At the r²SCAN level, an O atom (bonded to 1 In, 1 Ga and 2 Zn; 2.92 Å from the defect) at interstitial H (charge +1; as a hydroxyl; nearest metals Ga at 2.3 Å, Zn at 2.5 Å, Zn at 2.5 Å, In at 2.6 Å and Zn at 2.7 Å) in amorphous InGaZnO4 (remark: such values missed their lab check; a learned potential made the glass) shows a ¹⁷O C_Q of 2.70 MHz and a η (EFG) of 0.65.
At the r²SCAN level, an O atom (bonded to 1 In, 1 Ga and 1 Zn; 3.03 Å from the defect) at an O vacancy holding two H (charge 0; as two H on metals; the missing O was bonded to 2 Ga and 1 Zn; nearest metals Zn at 1.9 Å, Ga at 1.9 Å, Ga at 2.1 Å, Ga at 3.0 Å and Ga at 3.1 Å) in non-crystalline In–Ga–Zn oxide with [In]:[Ga]:[Zn] = 1:1:4 (remark: such values missed their lab check; a learned potential made the glass; includes a lasting rearrangement of the glass) shows a ¹⁷O C_Q of 5.64 MHz and a η (EFG) of 0.13.
At the HSE06 on r²SCAN geometries level, an O atom (bonded to 4 Zn; 3.09 Å from the defect) at an O vacancy holding one H (charge -1; as H on metal; the missing O was bonded to 4 Zn; nearest metals Zn at 1.3 Å, Zn at 1.7 Å, Zn at 1.7 Å, Zn at 2.8 Å and In at 3.3 Å) in amorphous In-Zn oxide (In:Zn = 1:3) (remark: such values missed their lab check; a learned potential made the glass; it may ionize in a larger cell; metals trap two of the electrons, and in HSE06 such forms are almost never as stable as charge +1; includes a lasting rearrangement of the glass) shows a ¹⁷O C_Q of 2.13 MHz.
At the LAK on r²SCAN geometries level, an O atom (bonded to 4 In at 2.14 to 2.32 Å) in non-crystalline In₂O₃ (quenched, defect-free, sample ID 3) (remark: such values missed their lab check; a learned potential made the glass) shows a ¹⁷O C_Q of -1.84 MHz.
At the HSE06 on r²SCAN geometries level, an O atom (neighbours Zn at 1.88 Å (which has 4 O), Zn at 1.90 Å (4 O), In at 2.13 Å (5 O); 3.12 Å from the defect) at an O vacancy holding one H (charge -1; as H on metal; the missing O was bonded to 1 In, 1 Ga and 2 Zn; nearest metals Zn at 2.1 Å, In at 2.3 Å, Zn at 2.3 Å, Ga at 2.5 Å and Ga at 3.4 Å) in non-crystalline In–Ga–Zn oxide with [In]:[Ga]:[Zn] = 1:1:2 (remark: such values missed their lab check; a learned potential made the glass; metals trap two of the electrons, and in HSE06 such forms are almost never as stable as charge +1; includes a lasting rearrangement of the glass) shows a ¹⁷O C_Q of 3.46 MHz and a η (EFG) of 0.76.
At the LAK on r²SCAN geometries level, an O atom (bonded to 3 In; 2.84 Å from the defect) at interstitial H (charge -1; as H on metal; nearest metals In at 1.9 Å, In at 2.0 Å, Ga at 3.2 Å, Ga at 3.3 Å and In at 3.3 Å) in non-crystalline In–Ga–Zn oxide with [In]:[Ga]:[Zn] = 2:1:1 (remark: such values missed their lab check; a learned potential made the glass; usually not the lowest form at this charge) shows a ¹⁷O C_Q of 5.03 MHz.
According to LAK on r²SCAN geometries, an O atom (bonded to 1 In and 2 Ga at 1.84 to 2.23 Å) in non-crystalline In–Ga–Zn oxide with [In]:[Ga]:[Zn] = 4:2:3 (quenched, defect-free, sample ID 4) (remark: such values missed their lab check; a learned potential made the glass; the sign means little, as η is near 1) has a ¹⁷O C_Q of -4.90 MHz.
According to LAK on r²SCAN geometries, an O atom (bonded to 2 In and 1 Ga; 2.88 Å from the defect) at an O vacancy holding one H (charge +1; as H on metal; the missing O was bonded to 1 In, 1 Ga and 2 Zn; nearest metals Ga at 1.8 Å, Zn at 2.0 Å, Zn at 2.4 Å, In at 2.6 Å and Zn at 3.5 Å) in non-crystalline In–Ga–Zn oxide with [In]:[Ga]:[Zn] = 2:1:3 (remark: such values missed their lab check; a learned potential made the glass) has a ¹⁷O C_Q of 4.36 MHz.
At the LAK on r²SCAN geometries level, an O atom (bonded to 4 In at 2.12 to 2.30 Å) in non-crystalline In–Ga–Zn oxide with [In]:[Ga]:[Zn] = 3:2:1 (quenched, defect-free, sample ID 2) (remark: such values missed their lab check; a learned potential made the glass) shows a ¹⁷O C_Q of -2.14 MHz.
According to LAK on r²SCAN geometries, an O atom (bonded to 4 In; 3.72 Å from the defect) at interstitial H (charge -1; as a hydroxyl; nearest metals Zn at 2.5 Å, In at 2.7 Å, In at 2.8 Å, Ga at 2.9 Å and Zn at 2.9 Å) in non-crystalline In–Ga–Zn oxide with [In]:[Ga]:[Zn] = 2:2:1 (remark: such values missed their lab check; a learned potential made the glass; it may ionize in a larger cell; metals trap two of the electrons, and in HSE06 such forms are almost never as stable as charge +1; includes a lasting rearrangement of the glass) has a ¹⁷O C_Q of -1.57 MHz.
At the r²SCAN level, an O atom (bonded to 1 In, 1 Ga and 1 Zn; 2.77 Å from the defect) at an O vacancy holding one H (charge +1; as H on metal; the missing O was bonded to 2 In, 1 Ga and 1 Zn; nearest metals Zn at 1.9 Å, In at 2.2 Å, Ga at 2.4 Å, In at 2.6 Å and Zn at 3.1 Å) in non-crystalline In–Ga–Zn oxide with [In]:[Ga]:[Zn] = 2:1:2 (remark: such values missed their lab check; a learned potential made the glass) shows a ¹⁷O C_Q of 5.06 MHz and a η (EFG) of 0.22.
At the HSE06 on r²SCAN geometries level, an O atom (bonded to 1 In, 1 Ga and 1 Zn; 2.92 Å from the defect) at an O vacancy (charge +2; the missing O was bonded to 2 In and 2 Zn; nearest metals Zn at 2.2 Å, Zn at 2.7 Å, In at 2.9 Å, Ga at 3.1 Å and Ga at 3.1 Å) in amorphous In-Ga-Zn oxide (In:Ga:Zn = 3:1:1) (remark: such values missed their lab check; a learned potential made the glass) shows a ¹⁷O C_Q of 6.19 MHz.
According to LAK on r²SCAN geometries, an O atom (bonded to 3 Ga; 3.84 Å from the defect) at interstitial H (charge -1; as a hydroxyl; nearest metals Ga at 2.4 Å, Ga at 2.7 Å, Ga at 3.6 Å, Ga at 3.7 Å and Ga at 3.7 Å) in non-crystalline Ga₂O₃ (remark: such values missed their lab check; a learned potential made the glass; metals trap two of the electrons, and in HSE06 such forms are almost never as stable as charge +1) has a ¹⁷O C_Q of 4.97 MHz.
At the r²SCAN level, an O atom (bonded to 3 In and 1 Ga; 2.16 Å from the defect) at an O vacancy holding one H (charge +1; as H on metal; the missing O was bonded to 4 In; nearest metals In at 2.0 Å, In at 2.3 Å, In at 2.4 Å, In at 2.4 Å and In at 3.4 Å) in non-crystalline In–Ga–Zn oxide with [In]:[Ga]:[Zn] = 3:1:2 (remark: such values missed their lab check; a learned potential made the glass; the structure isn't a minimum in HSE06; includes a lasting rearrangement of the glass) shows a ¹⁷O C_Q of 2.71 MHz and a η (EFG) of 0.54.
At the r²SCAN level, an O atom (bonded to 2 In, 1 Ga and 1 Zn at 1.93 to 2.26 Å) in non-crystalline In–Ga–Zn oxide with [In]:[Ga]:[Zn] = 4:1:1 (quenched, defect-free, sample ID 3) (remark: such values missed their lab check; a learned potential made the glass) shows a ¹⁷O C_Q of 3.04 MHz and a η (EFG) of 0.71.
At the HSE06 on r²SCAN geometries level, an O atom (bonded to 4 Zn at 1.88 to 2.06 Å) in amorphous Ga-Zn oxide (Ga:Zn = 1:5) (defect-free, quenched sample 1) (remark: such values missed their lab check; a learned potential made the glass; the sign means little, as η is near 1) shows a ¹⁷O C_Q of 2.36 MHz.
At the r²SCAN with semicore states level, an O atom (bonded to 2 In and 1 Ga at 1.82 to 2.10 Å) in non-crystalline In–Ga–Zn oxide with [In]:[Ga]:[Zn] = 1:2:1 (quenched, defect-free, sample ID 2) (remark: such values missed their lab check; a learned potential made the glass) shows a ¹⁷O C_Q of 5.42 MHz.
At the r²SCAN level, an O atom (bonded to 1 In, 1 Ga and 1 Zn; 3.59 Å from the defect) at interstitial H (charge -1; as a hydroxyl; nearest metals Ga at 2.4 Å, Ga at 2.5 Å, Ga at 2.5 Å, Ga at 2.7 Å and In at 3.3 Å) in non-crystalline In–Ga–Zn oxide with [In]:[Ga]:[Zn] = 1:3:2 (remark: such values missed their lab check; a learned potential made the glass; it may ionize in a larger cell; metals trap two of the electrons, and in HSE06 such forms are almost never as stable as charge +1) shows a ¹⁷O C_Q of -4.38 MHz and a η (EFG) of 0.65.
At the r²SCAN level, an O atom (bonded to 2 In and 1 Ga; 3.86 Å from the defect) at interstitial H (charge -1; as a hydroxyl; nearest metals Ga at 2.3 Å, In at 2.5 Å, In at 2.7 Å, In at 2.7 Å and In at 2.9 Å) in amorphous In-Ga oxide (In:Ga = 1:1) (remark: such values missed their lab check; a learned potential made the glass; metals trap two of the electrons, and in HSE06 such forms are almost never as stable as charge +1) shows a ¹⁷O C_Q of 5.26 MHz and a η (EFG) of 0.54.
At the r²SCAN level, an O atom (bonded to 1 Ga and 3 Zn; 3.54 Å from the defect) at an O vacancy (charge +2; the missing O was bonded to 1 Ga and 3 Zn; nearest metals Ga at 2.1 Å, Zn at 2.4 Å, Zn at 2.4 Å, Zn at 2.6 Å and Zn at 2.9 Å) in non-crystalline In–Ga–Zn oxide with [In]:[Ga]:[Zn] = 1:3:6 (remark: such values missed their lab check; a learned potential made the glass; includes a lasting rearrangement of the glass) shows a ¹⁷O C_Q of 3.36 MHz and a η (EFG) of 0.76.
According to HSE06 on r²SCAN geometries, an O atom (bonded to 2 In and 2 Zn at 1.99 to 2.23 Å) (the higher in coupling of 2 such) in non-crystalline In–Ga–Zn oxide with [In]:[Ga]:[Zn] = 5:1:3 (quenched, defect-free, sample ID 4) (remark: such values missed their lab check; a learned potential made the glass) has a ¹⁷O C_Q of 3.06 MHz.
At the r²SCAN level, an O atom (bonded to 2 In and 1 Ga; 3.25 Å from the defect) at an O vacancy (charge 0; the missing O was bonded to 1 In and 2 Ga; nearest metals Ga at 1.6 Å, Ga at 1.9 Å, In at 2.0 Å, Ga at 3.2 Å and In at 3.2 Å) in non-crystalline In-Ga oxide of metal composition In:Ga = 3:1 (remark: such values missed their lab check; a learned potential made the glass) shows a ¹⁷O C_Q of 4.22 MHz and a η (EFG) of 0.02.